Calculated properties

MnCo4MgAl2 (space group Pmmm) by PBEsol+DMFT => calculated band gap Eg 0.00 eV
PbGeO4 (space group Cmmm) by LDA => ΔEf -1.51 eV per atom
chalcopyrite AgInSe2, uniaxial ε_[001] = +2.4%, ε⊥ = 0 by GW (G0W0@HSE06) => lowest photon energy hν with α ≥ 10 μm⁻¹ 2.242 eV, optical reflectivity at a wavelength of 589 nm 24.13 %, refractive index at a wavelength of 589 nm 2.869, imaginary refractive index (589 nm) 0.398, refractive index at a wavelength of 193 nm 2.325, imaginary refractive index (193 nm) 1.438 [lab value: unstrained AgInSe2 (chalcopyrite, I-42d): refractive index = 2.62 (at 10600 nm)]
Mn2Ru2PtNi3 (space group C2/m) by GGA-PBEsol => net spin moment 0.00 μ_B/atom